Simulation summary

| formula | space group | case | theory | result |
|---|---|---|---|---|
| Ac2MgO4 | I4/mmm | (100) face, t_film = 5.9 Å | HISS | calculated smallest direct gap 2.952 eV |
| Sn3CuAu2 | C2/m | (100) face, t_film = 19.5 Å | r2SCAN+SOC | work function 4.63 eV |
| Ni4HfP2 | P4_2/mnm | neutral phosphorus antisite on the nickel site, 28-site supercell, all Δμ = 0 relative to the elemental phases | PET-OMat-S (machine-learned potential) | defect formation energy 1.55 eV |
| AlGaMgSe2TeS | P1 | - | r2SCAN | transverse speed of sound in a polycrystal 2.287 km/s; elastic Debye temperature 254.2 K |